r2SCAN ΔSCF on r2SCAN+rVV10 geometries predicts that a C atom (in C2H6Si; bonded to 3 H and Si; one of 2 alike) of the adsorbed product of the step O-SiMe2(NMe2)* + H → O-SiMe2* + HNMe2 (earlier: SiMe2(NMe2)2 binds at O-H and loses NMe2 as HNMe2) on α-cristobalite SiO₂(101) with 4.9 Q³ silanols/nm² (surface concentration Γ = 0.61 nm⁻²) (remark: its lab check passed, but had no case like this; the product may have lower forms) has a C 1s BE (vs. E_vac of the adsorbate-free surface, one-point calibration to experiment) of 290.00 eV.